First-principles data

C$_{4}$H$_{6}$O$_{2}$S$_{2}$ in P$\bar{1}$, #2 / r2SCAN+D3(BJ) (remark: without LO-TO splitting) / highest Γ-point phonon frequency: 3153 cm^-1
Hf$_{3}$ZrP$_{4}$O$_{2}$ in Amm2, #38 / MACE-MPA-0 (machine-learned potential) / formation energy: -1.57 eV atom⁻¹
Ca$_{2}$Mg$_{2}$SiGe in Pmc2$_{1}$, #26 / MACE-MPA-0 (machine-learned potential) (remark: without LO-TO splitting) / highest Γ-point phonon frequency: 263 cm^-1
copper gallium chloride CuGaCl$_{4}$ in P$\bar{1}$, #2 / SevenNet-0+D3(BJ) (machine-learned potential) / formation energy: -1.03 eV atom⁻¹
Sn5Ge10Si in P3m1 / r²SCAN / V/N: 26.3 Å³/atom
Y$_{4}$Ag$_{4}$Se$_{3}$STe$_{4}$ in Pm, #6, +3.6% shear strain between [001] and [010] / LDA / calculated bandgap: 1.33 eV
Mg-Sn compound Mg$_{4}$Sn$_{3}$ in Immm, #71 / optB88-vdW / calculated bandgap: 0.00 eV
TiMoS2Te2 in P3m1 / r2SCAN+D3(BJ) / mass per unit volume: 5.759 g cm⁻³ / average nearest-neighbor distance: 2.528 Å / unit-cell parameter a: 3.438 Å / cell length c: 13.05 Å / average Ti-site bond length (3 nearest neighbors): 2.385 Å